| Compound | Symmetry | Case | Functional | Remark | Result |
|---|---|---|---|---|---|
| tetragonal Zr2IrNi3Si4 | P-4m2 | biaxially strained by -0.5% in the (001) plane | MN15-L | - | average DOS within approximately ±0.2 eV of the Fermi level 0.387 states/eV per atom |
| trigonal CdHg5SSe5 | P3m1 | - | SOGGA11 | - | VRH shear modulus G 15.50 GPa; Hill-averaged Young's modulus 40.46 GPa; stiffness matrix element C11 57.92 GPa; stiffness matrix element C12 27.80 GPa; stiffness matrix element C13 18.84 GPa |
| tetragonal La2TaPt4Si3 | P-4m2 | in the unit cell of Ca2TaPt4Si3 | PET-OMat-S (machine-learned potential) | - | stiffness matrix element C44 79.85 GPa; isotropic Poisson ratio (VRH) 0.362; vL (polycrystal) 4.492 km s⁻¹; aggregate shear-wave velocity VS 2.089 km s⁻¹; θD^el 265.9 K |
| rhombohedral Mg4Ge3Se5Te2 | R3m | - | SevenNet-l3i5 (machine-learned potential) | - | minimum optical phonon frequency ω_min at the Γ point (imaginary modes negative) -43.74 cm-1 |
| trigonal ordered In0.5Sc0.5N | P-3m1 | - | OFR2 | doubtful | direction-averaged hole mass mh (harmonic mean) 0.255 m0 |
| tetragonal ordered ScHf0.5Zr1.5Zn3 | I4mm | biaxially strained by -1% in the (001) plane | DFT-PBEsol | - | volume 18 Å³ per atom |
| tetragonal IrPd2 | I4/mmm | in the unit cell of CoPd2 | mBEEF | - | average DOS within approximately ±0.2 eV of the Fermi level 1.498 states/eV per atom; ⟨vF⟩ 3.664 10⁵ m/s |
| In2Ga2NAs3 | P3m1 | - | DFT-r2SCAN | - | ΔEf -0.1 eV/atom |